First-principles data

When cubic BaO6SbScSr [F-43m, cubic] is calculated with LDA (remark: doubtful: the cell and its end members may not have kept one structure), the excess enthalpy over a mechanical mixture of Fm-3m Ba2ScSbO6 and Fm-3m Sr2ScSbO6 is 4.034 meV per atom.